First-principles data

At the r2SCAN meta-GGA level, a S substitutional on O in bixbyite In₂O₃ (charge +2, C1 symmetry, local vibrational mode: the only one, mainly a stretch of O-S) (remark: its lab check passed, but had no case like this) shows a harmonic wavenumber of 749 cm-1, a harmonic wavenumber (³⁴S in place of ³²S at the defect's S) of 743 cm-1 and a harmonic wavenumber (¹⁸O in place of ¹⁶O at an O 1.68 Å from the defect's S) of 721 cm-1.

At the r2SCAN meta-GGA level, Ru substituting for Si at the tetragonal WSi₂(110)/Ti-terminated TiN(111) coincidence interface (0.71 nm² of interface per solute atom, surface cell ratio 4:9, relative rotation 0.2°, residual TiN strain 1.2% / 0.4%) (remark: this method missed its lab check; an idealized interface, with no sites tried inside the TiN; the conductor would break within itself first) shows a Rice-Wang change in the work of separation per solute atom (negative if embrittling) (solute on the TiN fracture surface) of 0.85 eV and a change in the work of separation per area (solute on the TiN fracture surface) of 0.19 J/m².

At the optB88-vdW//rev-vdW-DF2 level, CH₂NH₂(ads) → CH₂(ads) + NH₂(ads) on Pt(111) (remark: not checked against measurements) shows a reaction energy (each species adsorbed separately) of 0.60 eV.

At the HSE06 hybrid DFT level, a Si vacancy near the interface of ZrO₂/SiO₂ on Si (001) (Si region, 7.2 Å from its upper (001) boundary with SiO₂ (interface no. 1), 4 Si in the site's first coordination shell) (remark: one site in one model; a nearby site is lower; a lower state of another sort isn't counted; the defect moves or rebonds away from this site; this method missed its lab check) shows a transition level above valence band of Si (0/-1) of 0.52 eV, a transition level below conduction band of Si (0/-1) of 0.61 eV, a transition level above valence band of amorphous SiO2 (0/-1) of 4.50 eV, a transition level below conduction band of amorphous SiO2 (0/-1) of 2.98 eV, a transition level above valence band of amorphous ZrO2 (0/-1) of 3.62 eV and a transition level below conduction band of amorphous ZrO2 (0/-1) of 1.44 eV.

At the TASK level, N_O near the a-SiO₂/a-InGaZnO₄ interface (1.3 Å deep in a-InGaZnO₄, measured from interface 1) (remark: one site in one model; the glass itself may hold the carrier; includes a wider rearrangement of the stack; an unsure charge correction; its depth differs with its charge; the same calculation in HSE06 missed its lab check) shows a transition level above valence band of amorphous InGaZnO4 (+3/0) of 0.91 eV and a transition level above valence band of amorphous InGaZnO4 (+2/0) of 0.63 eV.

At the PW6B95-D3(BJ)//ωB97X-D3(BJ) level, the gas-phase abstraction reaction of Cl atoms with SiH(CH₃)₃ to give Si(CH₃)₃ and HCl (remark: the same calculation in ωB97M-V missed its lab check on activation energies; the saddle lies below the separated products) shows an activation enthalpy at 298 K (from separated reactants, doublet path) of -72.0 kJ/mol.

At the harmonic transition-state theory on r2SCAN+rVV10//rev-vdW-DF2 level, *HCOOH → *CHOH + *O on CH₂CHCH₂*-precovered Mo(321), 2.7 CH₂CHCH₂* nm⁻² (cell cross-section 1.11 nm^2) (remark: the same calculation in rev-vdW-DF2 missed its lab check on clean surfaces' barriers) shows a log10 of the forward rate constant in s⁻¹ (200 °C) of 10.1, a log10 of the forward rate constant in s⁻¹ (300 °C) of 10.6, a log10 of the forward rate constant in s⁻¹ (400 °C) of 11.0 and a log10 of the backward rate constant in s⁻¹ (300 °C, per site at unit coverages) of 1.9.

According to RPBE//rev-vdW-DF2, the reaction Ta(N(CH3)2)4(NH3)* → Ta(HN(CH3)2)(N(CH3)2)3(NH2)* on N-terminated ε-TaN(10-11) (remark: a reactant or product has no intact minimum; further bonds break past the saddle) has an activation barrier from the adsorbed reactant of 0.82 eV.

According to r2SCAN+rVV10, the reaction Zn-O + HF → Zn-F + H-O of one molecule with one Zn-O bond in Zn₂SiO₄ (amorphous) (at one 2.03 Å bond picked for a low product, with the attacked Zn bonded to 4 O, and the leaving O to 1 Si and 2 Zn at angles of 91° and 139° to the bond, in the product) (remark: a learned potential made the glass; other bonds change too; the molecule splits at another bond first; the attacked bond doesn't fully break) has a distance from the attacked Zn to the leaving O of 2.47 Å, a distance from the attacked Zn to the molecule's F of 1.97 Å, a distance from the molecule's F to the transferred H of 2.47 Å and a distance from the leaving O to the transferred H of 1.06 Å.

At the optB88-vdW on rev-vdW-DF2 geometries level, an ordered monolayer of the amine C10H6F17N (R-NH2 → RNH2*, R = 1H,1H,2H,2H-perfluorodecyl) on bare Al(111) substrate (surface density 3.63 molecules per nm², 1 in each cell) (remark: not checked against measurements; noisy by about 0.05 eV) shows a work function of the uncoated surface of 4.23 eV.

According to PBEsol ΔSCF on r2SCAN geometries, the complex formed by a Ge substitutional on Ga and a Be substitutional on Ga in Ga1 N1 (charge 0, atom: N with 1 Ge at 1.86 Å, 1 Be at 1.93 Å and 2 Ga at 1.97 Å, 1.9 Å from the defect) (remark: such values missed their lab check) has a core-level N 1s binding-energy shift (relative to the perfect crystal) of 0.13 eV.

At the GGA-PBEsol level, an ordered alloy with selenium at a site fraction x = 1/16 on the germanium sublattice of Ge (space group Fd-3m) (cell formula Ge₁₅Se, SG F-43m, charge 0, tensile axis [111], other σ_ij = 0) shows a true tensile stress (at 15% tensile strain) of 9.80 GPa, a true tensile stress (at 17.5% tensile strain) of 9.89 GPa, a true tensile stress (at 20% tensile strain) of 9.87 GPa and a true tensile stress (at 22.5% tensile strain) of 9.18 GPa.